First-principles data

| formula | system | method | remark | result |
|---|---|---|---|---|
| Al2O3 (amorphous, 7.2 surface OH per nm²) | F atom (bonded to Si; F-Si 1.69 Å; one of 3 alike) of intact adsorbed SiF4, coverage 0.90 per nm² | r²SCAN ΔSCF on r²SCAN+rVV10 geometries | not checked against measurements; one small patch, and a learned potential made the glass; the surface is metastable, as it has a lower form; a bond of the surface opens | core-level F 1s binding-energy shift (relative to F bonded to Si in gaseous SiF4) -3.41 eV; initial-state part of the F 1s shift (relative to F bonded to Si in gaseous SiF4) -1.60 eV; final-state (screening) part of the F 1s shift (relative to F bonded to Si in gaseous SiF4) -1.81 eV |
| hydroxylated monoclinic HfO2(-111) surface (2.3 terminal OH/nm², 2.3 bridging OH/nm²) | F atom (bonded to N; one of 3 alike) of intact adsorbed NF3, coverage 0.76 per nm² | HSE06 ΔSCF on r²SCAN+rVV10 geometries | not checked against measurements; at best metastable, as a reacted form is lower; less sure, as electrons probably drifted into a level that the hole pulls down | core-level F 1s binding-energy shift (relative to F bonded to N in gaseous NF3) -1.06 eV |
| Si(100)-(2×1), with one OH and one H on each dimer, and every OH on the same side of the row | F atom (bonded to Si of the surface; accepting an H bond from O; one of 2 alike) of reacted XeF2 (split into Xe (with no bond to the surface) and 2 × F (on Si)), coverage 0.85 per nm² | r²SCAN ΔSCF on r²SCAN+rVV10 geometries | not checked against measurements; other products may be lower | core-level F 1s binding-energy shift (relative to F bonded to Xe in gaseous XeF2) -1.33 eV; initial-state part of the F 1s shift (relative to F bonded to Xe in gaseous XeF2) -0.07 eV; final-state (screening) part of the F 1s shift (relative to F bonded to Xe in gaseous XeF2) -1.26 eV |
| (101) surface of α-cristobalite SiO2 with a single-silanol density of 4.9 nm⁻² | F atom (bonded to Al) of intact adsorbed AlF3, coverage 0.61 per nm² | r²SCAN ΔSCF on r²SCAN+rVV10 geometries | not checked against measurements | core-level F 1s binding-energy shift (relative to F bonded to Al in gaseous AlF3) -2.03 eV; initial-state part of the F 1s shift (relative to F bonded to Al in gaseous AlF3) -1.34 eV; final-state (screening) part of the F 1s shift (relative to F bonded to Al in gaseous AlF3) -0.69 eV |